First-principles data

With RPBE, we obtain for YGaScInN4 (space group Pmm2) (remark: doubtful: it includes the strain energy of another functional's geometry) a formation energy referenced to the Pmmm phases of Y2ScInN4 and Ga2ScInN4 of -13.73 meV atom⁻¹.